SnH₄ (C2/c) by the Bethe-Salpeter equation (on r²SCAN's bands) -> binding energy of the lowest singlet exciton by the Bethe-Salpeter equation 1.152 eV, height of the lowest singlet exciton above the lowest triplet 1049.1 meV, best-polarised oscillator strength of the first bright exciton 12.6 per nm³, total oscillator strength of the first bright exciton 4.21 per nm³, separation of the lowest singlet from the first that isn't dark 5 meV, height of the first bright exciton above the lowest singlet 5 meV
Nd₄B₄O₁₁F₂ (C2/c) by the Bethe-Salpeter equation (on r²SCAN's bands) -> binding energy of the lowest singlet exciton by the Bethe-Salpeter equation 0.991 eV, height of the lowest singlet exciton above the lowest triplet 122.5 meV, best-polarised oscillator strength of the first bright exciton 1.01 per nm³, total oscillator strength of the first bright exciton 0.34 per nm³, separation of the lowest singlet from the first that isn't dark 0.000 meV, height of the first bright exciton above the lowest singlet 0.000 meV
Te₂O₅ (P2₁) by the Bethe-Salpeter equation (on r²SCAN's bands) -> binding energy of the lowest singlet exciton by the Bethe-Salpeter equation 0.562 eV, height of the lowest singlet exciton above the lowest triplet 164.9 meV, best-polarised oscillator strength of the first bright exciton 1.2 per nm³, total oscillator strength of the first bright exciton 0.41 per nm³, separation of the lowest singlet from the first that isn't dark 0.000 meV, height of the first bright exciton above the lowest singlet 129 meV
CaTi₂SnO₆ (Amm2) by the Bethe-Salpeter equation (on r²SCAN's bands) -> binding energy of the lowest singlet exciton by the Bethe-Salpeter equation 0.331 eV, height of the lowest singlet exciton above the lowest triplet 2.8 meV, separation of the lowest singlet from the first that isn't dark 202 meV, height of the first bright exciton above the lowest singlet 202 meV